First-principles data

| Crystal | System | Theory | Remark | min. In-O bond distance [Å] | Largest bond length d(In–O) [Å] | d(In–O_ads) [Å] |
|---|---|---|---|---|---|---|
| clean amorphous InGaZnO<sub>4</sub> surface | surface In atom (bonded to 4 O, and to O of the adsorbate; 1.1 Å below the adsorbate-free surface's top heavy atom) beside reacted HCOOH (split into CHO2 (on In and Zn) and H (on O)), coverage 0.86 per nm² | r2SCAN+rVV10 | one small patch, and a learned potential made the glass; other products may be lower | 1.98 | 2.45 | 2.20 |